Formula & Space group & Case & Functional & Remark & Cell spin magnetic moment [μB] & Maximum local spin moment [μB] \\
\hline
Mn2CoAl & F-43m & Ge_Co center, substitution level 1/8 & PBEsol & doubtful & 17 & 2.452 \\
AgTeO3 & P21/m & Bi substituting for Te (6-fold site), 1 in 8 & r²SCAN & - & 1 & 0.343 \\
Sr2OPo & P4/nmm & V_O× center, supercell of 32 atoms & LAK & doubtful & 0.217 & 0.008 \\
thortveitite-type scandium pyrogermanate & - & Nb_Ge center, substitution level 1/6 & AM05 & - & 0.999 & 0.528 \\
MgVO3 & Cmcm & Nb_V center, substitution level 1/8 & PBEsol & - & 8 & 0.826 \\
griceite (lithium fluoride) & - & V_Li× center, supercell of 32 atoms & r²SCAN & - & 1 & 0.094 \\
K2AsHF6 & P1 & neutral K vacancy (6-fold site), 30-atom cell & r²SCAN & - & 1 & 0.212 \\
Sr2RuTlO6 & C2/m & La_Sr center, substitution level 1/6 & r²SCAN & not the ground state & 8 & 1.638 \\
tricalcium uranate (Ca3UO6) & R-3 & V_U× center (site 1 of 2), supercell of 40 atoms & TM & - & 6 & 0.791 \\
AgAlTe2 & I-42d & Ti substituting for Al, 25% Ti & r²SCAN & - & 1 & 0.959 \\
K2Ag2ZrTe4 & C222 & Nb_Zr center, substitution level 1/4 & r²SCAN & - & 1 & 0.726 \\
palmierite-type Ba3Nb2O8 & R-3m & Zr substituting for Ba (4-fold site), 1 in 6 & r²SCAN & doubtful: the moment doesn't fit the electron count, so bands are partly filled on this k-mesh & 1.75 & 0.461 \\